Calculated properties

r2SCAN run on amorphous oxide with a metal composition of In:Ga:Zn = 4:2:3, O atom (bonded to 1 In, 1 Ga and 1 Zn; 3.05 Å from the defect) at an O vacancy holding one H (charge -1; as H on metal; the missing O was bonded to 2 In and 2 Zn; nearest metals Zn at 1.8 Å, Zn at 1.9 Å, In at 2.1 Å, In at 2.5 Å and Zn at 3.6 Å) (remark: such values missed their lab check; a learned potential made the glass; it may ionize in a larger cell; metals trap two of the electrons, and in HSE06 such forms are almost never as stable as charge +1) finished: quadrupole coupling C_Q of ¹⁷O = 4.49 MHz, field-gradient asymmetry η = 0.09
binary-encounter-Bethe (BEB) theory on Hartree-Fock orbitals with an ωB97M-V threshold run on gaseous ZrF4(OH2), name: aquatetrafluorozirconium (remark: not checked against measurements; its ionization threshold is unsure; Hartree-Fock's electronic state may differ from DFT's) finished: peak total electron-impact ionization cross section = 9.05 Å², electron energy at the peak of the ionization cross section = 118 eV
HSE06 on r2SCAN+rVV10 geometries run on zb-AlN:Mg,Mo with Mg on 12.5% and Mo on 4.17% of cation sites, 0 GPa, Al40Mg6Mo2N48 quasirandom supercell, single configuration (remark: this method missed its lab check) finished: calculated band gap (counting any defect levels) = 1.53 eV
HSE06-D3(BJ)//r2SCAN+rVV10 with a CCSD(T) cluster correction run on Si(110) surface with each topmost Si atom bonded to one H atom, etch step (*Si)SiF3 + HF(g) + NH3(g) → *SiH + NH3(g) + SiF4(g) (HF breaking the last Si-Si back bond, with NH3 as the proton's relay; once the site has reacted with 2 HF), simulation cell of 1.25 nm² (remark: r2SCAN+rVV10 missed its lab check on barriers; may include the relief of strain in an etched pit) finished: reverse barrier (from the adsorbed products) = 2.90 eV
rev-vdW-DF2 run on one Ni atom on a perfect, vacancy-free 1H-TaS2 ML sheet (freestanding), relaxed adsorption geometry finished: Bader charge of Ni = 0.16 e, Hirshfeld moment of Ni = 0.00 μB, net spin moment = 0 μB, shortest Ni-S distance = 2.09 Å, shortest Ni-Ta distance = 2.65 Å
r2SCAN+rVV10 on r2SCAN geometries run on one extra Ga atom in porous carbon-doped silicon oxide (SiCOH) with two methyl groups for each three Si, q = +2 e, Fermi level in mid-gap, arithmetic mean over the global-minimum sites of the cells (remark: not checked against measurements; the glass is a bond-switching model) finished: solution energy (against bulk Ga) = 4.95 eV, solution energy (against a free Ga atom) = 1.92 eV
r2SCAN run on (O2)_i in a-InGaZnO4 (270 K/ps quench), Fermi level at the CBM, referenced to gas-phase O2 (remark: a learned potential made the glass; not checked against measurements, and a related check on crystals missed; without dispersion) finished: standard deviation over sites beside voids of the formation energy (charge 0) = 0.32 eV, standard deviation over sites beside voids of the formation energy (charge -1) = 0.30 eV, standard deviation over sites beside voids of the formation energy (charge -2) = 0.33 eV
PBE0-D3(BJ)//ωB97X-D3(BJ) run on the gas-phase dissociative ionization e⁻ + GaMe2(CF3) → GaMe2 + CF3⁺ + 2 e⁻ (remark: not checked against measurements) finished: thermochemical threshold energy at 0 K = 12.20 eV
ωB97M-V/SMD//B3LYP-D4 run on aqueous cleavage of the Sn-O bond of Sn(CH3)(OH)2-OSn(OH)2CH3 (a cluster model of a tin-oxo resist) by H2O2 (keeping its O-O bond), 3 added explicit waters, c(etchant) = 1 mol/L, via initial addition of the new group to the metal (remark: this method missed its lab check; the change with temperature is unreliable; the metal has fewer neighbors than in many solids, so may react far more easily than its film; the metal may hold too few waters; ωB97M-V's barriers on metals are below measured ones; forms with a further bridge, which can be much lower, were left out) finished: Gibbs energy barrier at 80 °C (largest rise from the reactants or any minimum reached first) = 34.6 kJ/mol, log10 of the Eyring rate per bond in s⁻¹ (80 °C, 1 mol/L of etchant) = 7.7
HSE06 run on P42/nmc-phase ZrO2 with 3.12% Si cation substitution and uncompensated vacancies on 3.12% of the O sites, 0 GPa, Zr31SiO62 quasirandom supercell, single configuration (remark: not checked against measurements) finished: calculated band gap (counting any defect levels) = 2.11 eV
DD-r2SCAN run on quartz (SiO2) (P3221), point defect Pt_i, total magnetic moment 1 μB for q = +1 and 0 μB for q = 0 (remark: such barriers missed their lab check, and real ones can be far lower) finished: Marcus capture barrier (electron capture at charge +1) = 1.40 eV, Marcus capture barrier (hole capture at charge 0) = 2.03 eV
r2SCAN+rVV10 run on layered h-GaN (constrained flat) doped with 8.33 cat.% Mg and with O on 8.33% of the anion sites, 0 GPa, Ga44Mg4N44O4 quasirandom supercell, single configuration (remark: not checked against measurements) finished: lattice constant a = 3.322 Å, lattice constant c = 4.645 Å
r2SCAN + Boltzmann transport with a constant relaxation time run on Ca3Au (Pnma), r2SCAN structure, axes c < a < b (remark: this method missed its lab check on Hall coefficients for a constant mean free path; a component's sign depends on the scattering that is assumed) finished: ordinary weak-field Hall coefficient at 295 K (negative if electron-like) (field along a) = 4.59 ×10⁻¹⁰ m³/C, ordinary weak-field Hall coefficient at 295 K (negative if electron-like) (field along b) = 5.03 ×10⁻¹⁰ m³/C, ordinary weak-field Hall coefficient at 295 K (negative if electron-like) (field along c) = 5.21 ×10⁻¹⁰ m³/C, ordinary weak-field Hall coefficient at 295 K (negative if electron-like) (averaged over directions) = 4.94 ×10⁻¹⁰ m³/C
HSE06 run on an adatom of Bi on free-standing monolayer h-BN (remark: such sites, shapes and spins missed their lab check) finished: net spin moment (charge +1) = 2 μB, distance from the Bi atom to its nearest neighbour, N (charge +1) = 2.38 Å, Bader charge of the Bi atom (charge +1) = 0.71 e, net spin moment (charge 0) = 3 μB, net spin moment (charge -1) = 2 μB, distance from the Bi atom to its nearest neighbour, B (charge -1) = 2.69 Å
harmonic transition-state theory on RPBE//rev-vdW-DF2 run on Ta(CO)* → Ta* + CO* on the Si-terminated (10-12) surface of TaSi2 (remark: the surface itself rearranges) finished: log10 of the forward rate constant in s⁻¹ (200 °C) = 3.2, log10 of the forward rate constant in s⁻¹ (300 °C) = 5.0, log10 of the forward rate constant in s⁻¹ (400 °C) = 6.3
PBE0-D3(BJ)/SMD//B3LYP-D4 run on formation of CH3COOH and Ge(OH)2(GeH3)2 from CH3C(O)OOH and GeH(OH)(GeH3)2 in aqueous solution, undissociated species, c = 1 mol/L, pure H2O as implicit solvent only (remark: checked against only a few measurements) finished: Gibbs energy of reaction at 25 °C = -370.9 kJ/mol
r2SCAN on r2SCAN+rVV10 geometries run on surface-hydroxylated m-HfO2(-111) (2.3 OH_t and 2.3 OH_br per nm²), surface O atom (bonded to O and 3 Hf; 1.4 Å below the adsorbate-free surface's top heavy atom) beside reacted F2 (split into 2 × F (on Hf)), at a coverage of 0.76/nm² (remark: other products may be lower) finished: Bader charge of O (ground state) = -0.71 e
r2SCAN run on O on N's site in a stack of monoclinic ZrO2(010) between TiN(001) electrodes with 5.5 more O per nm², 4.3 Å inside the electrode from interface 1, at a site bonded to 6 Ti, 9.2×10¹³ per cm² (remark: one site in one model) finished: length of the O atom's shortest bond, to Ti = 2.16 Å, Bader charge of the O atom = -1.46 e
r2SCAN run on oxygen vacancy in amorphous indium–zinc oxide (In:Zn atomic ratio 1:2), mean for O sites in In3Zn2 coordination (remark: a learned potential made the glass; not checked against measurements) finished: energy relative to the average O site (charge +2) = -0.18 eV
r2SCAN run on wurtzite BeO (P63mc), oxygen monovacancy (V_O), in the q = +2 charge state (remark: a lower structure may have been missed; this charge state may not be the stable one) finished: distance from the vacant site to Be (the 3 nearest Be) = 2.05 Å, distance from the vacant site to Be (the 4th nearest Be) = 2.24 Å
rev-vdW-DF2 run on H elimination from cyclo[CH2CH2CH2CHCHCH]* on Mo(321) to give chd* + H*, chd: 1,3-cyclohexadiene (remark: this method missed its lab check) finished: activation barrier from the adsorbed reactant = 0.39 eV
r2SCAN run on Ga2O3 (C2/m), β-gallia-type structure, axes b < c < a, β = 104°, in shear on (100) along [010], other stresses relaxed (remark: past the first instability in r2SCAN; on a coarse k-mesh that may miss the band edges) finished: band gap (at r2SCAN's highest stress) = 2.56 eV
harmonic transition-state theory on optB88-vdW//rev-vdW-DF2 run on reaction AlCpI2* → AlI2* + (Cp)* on Al-terminated Al3Ta(110) (remark: the same calculation in rev-vdW-DF2 missed its lab check on barriers) finished: log10 of the forward rate constant in s⁻¹ (200 °C) = 8.0, log10 of the forward rate constant in s⁻¹ (300 °C) = 8.8, log10 of the forward rate constant in s⁻¹ (400 °C) = 9.4, log10 of the backward rate constant in s⁻¹ (300 °C, per site at unit coverages) = 10.5, log10 of the reaction probability per collision from the gas (300 °C) = 0.0
transition-state theory on ωB97M-V//r2SCAN+rVV10 run on amorphous Al2O3 with 7.2×10¹⁴ OH/cm², reaction O-H* + PH2(tBu) → O-PH2* + isobutane (PH2(tBu) = (tert-butyl)phosphine), 1.11 nm² supercell, gas pressure 10 Pa (remark: r2SCAN+rVV10 missed its lab check on sticking probabilities; one patch of a glass that a learned potential made; other bonds change too; the slab has a lower form; with estimated vibrations) finished: log10 of the rate constant of the reaction from the adsorbed state in s⁻¹ (250 °C) = -15.8
PBEsol run on Ruddlesden-Popper phase Sr2TiO4 with 4 Pb substituted for Sr in a cell of 4 formula units, lowest arrangement found, stress-free, space group P21/m, the ideal Ruddlesden-Popper cell's axes a ≤ b (remark: the same calculation in PBEsol on the r2SCAN+rVV10 structure missed its lab check) finished: optical permittivity along a = 6.45, optical permittivity along b = 5.92, optical permittivity along c = 5.78
LAK on r2SCAN geometries run on a-In-Ga-O (cation ratio In:Ga = 3:1), Ga atom (bonded to 4 O at 1.83 to 1.91 Å) (the higher in coupling of 2 such), defect-free, melt-quenched sample 3 (remark: such values missed their lab check; a learned potential made the glass; the sign means little, as η is near 1) finished: quadrupole coupling C_Q of ⁷¹Ga = 10.8 MHz
LAK on r2SCAN geometries run on amorphous oxide with a metal composition of In:Ga:Zn = 5:1:6, O atom (bonded to 2 In and 1 Zn; to 2 In and 2 Zn without the defect; 3.82 Å from the defect) at interstitial H (charge +1; as a hydroxyl; nearest metals In at 2.5 Å, In at 2.7 Å, In at 2.7 Å, Zn at 2.8 Å and Zn at 3.0 Å) (remark: such values missed their lab check; a learned potential made the glass) finished: quadrupole coupling C_Q of ¹⁷O = 2.50 MHz
PBE0-D3(BJ)//ωB97X-D3(BJ) run on gaseous SiH2F, name: fluorosilyl radical (remark: this method's mean absolute error is over its lab check's limit) finished: adiabatic electron affinity = 1.38 eV
HSE06 on r2SCAN geometries run on amorphous oxide with a metal composition of In:Ga:Zn = 2:1:3, In atom (neighbours O at 2.04, 2.06, 2.07 and 2.08 Å; nearest metal In at 3.31 Å; 2.78 Å from the defect) at an O vacancy (charge +1; the missing O was bonded to 2 In, 1 Ga and 1 Zn; nearest metals In at 1.9 Å, Zn at 2.2 Å, Ga at 2.3 Å, In at 2.8 Å and Zn at 3.7 Å) (remark: not checked against measurements; a learned potential made the glass; this method's Ga and In couplings were 30 to 70% too small in two measured radicals; the isotropic part lacks core polarization; this form is never the stable one in HSE06) finished: isotropic ¹¹⁵In hyperfine coupling = 71.9 MHz, principal ¹¹⁵In hyperfine value (smallest in size) = 67.5 MHz, principal ¹¹⁵In hyperfine value (middle in size) = 68.4 MHz, principal ¹¹⁵In hyperfine value (largest in size) = 79.9 MHz
optB88-vdW//r2SCAN+rVV10 run on a-Si3N4 with 4.3 NH2/nm² and 4.3 NH/nm², reaction N-H* + Mo(NMe2)4 → N-Mo(NMe2)3* + HNMe2 (Mo(NMe2)4 = tetrakis(dimethylamido)molybdenum) at a full inhibitor layer of acetylacetone (enol) (bound by Hacac + NH2* → C5H7O2* + NH3; 3.4 per nm²), A = 1.16 nm² per cell (remark: not checked against measurements; from a constrained structure, not a true saddle; its edge-sharing tetrahedra may be unusually reactive; its electronic state is in doubt; one patch of a glass that a learned potential made; the slab has a lower form) finished: transition-state energy (relative to the separated reactants) = 6.25 eV, activation barrier (from the adsorbed state) = 7.41 eV, shift of the transition-state energy by the inhibitor (inhibited less uninhibited surface, each at its best site) = 6.53 eV
PBEsol ΔSCF on r2SCAN+rVV10 geometries run on Ru(0001) surface with a 1/4 ML p(2×2) oxygen adlayer in hcp hollow sites, C atom (bonded to 2 H and C, and to Ru of the surface; one of 2 alike) of intact adsorbed C2H4, at a coverage of 0.99/nm² finished: core-level C 1s binding energy (from the Fermi level, calibrated to one measured line) = 283.59 eV
r2SCAN+rVV10 run on BF3 adsorbed on hydroxylated wurtzite ZnO(10-10), with 3.0 terminal OH, 3.0 bridging OH and 3.0 H2O per nm², coverage 0.75 per nm², intact finished: deformation energy of the surface = 1.03 eV, deformation energy of the adsorbate = 1.86 eV, interaction energy of the deformed adsorbate and surface = -4.48 eV, nonlocal dispersion term of the adsorption energy = -0.18 eV, zero-point energy change on adsorption = 0.03 eV, highest harmonic wavenumber of the adsorbate = 1220 cm-1